DFT results

compound & space group & case & functional & remark & result \\
\hline
CaRhZn & C2/m, No. 12 & Zn-site Ga (Ga_Zn), sublattice concentration 1/12 & r²SCAN & - & a-axis lattice constant 9.153 angstrom; b 5.282 angstrom; unit cell dimension c 5.676 angstrom; mean dopant-site bond length (CN = 6) 2.625 angstrom; change in average atomic volume 0.138 % \\
Cu3GeLa2 & Fmmm, No. 69 & neutral La vacancy (V_La) (next to 8 Cu and 4 Ge), supercell of 36 atoms & PBEsol & - & density of states within about 0.4 eV of the Fermi energy 0.683 states/eV per atom \\
SSe2Zn3(010) surface & Cc, No. 9 & film 5.9 angstroms in thickness & r²SCAN & - & ionization potential (IP) 5.96 eV \\
plattnerite (O2Pb) & - & Pb-site Rh (Rh_Pb), sublattice concentration 1/8 & r²SCAN & doubtful & net spin magnetic moment per cell 1.074 μ_B \\
PtTe5 & - & slab cut parallel to the (100) plane, film thickness ~10 Å & PBEsol & - & work function Φ 4.68 eV \\
Ir3Pt(11-20) surface & R-3m, No. 166 & film 8.2 angstroms in thickness & TM & - & work function Φ 5.05 eV \\
CGeSi & P1, No. 1 & neutral Si-on-C antisite (Si_C) (site 4 of 4), supercell of 48 atoms & GFN1-xTB (tight binding) & - & density of states within about 0.4 eV of the Fermi energy 0.159 states/eV per atom \\
B3ReU & P63/mmc, No. 194 & U-site Hf (Hf_U), sublattice concentration 1/6 & r²SCAN & - & substitution energy -0.02 eV \\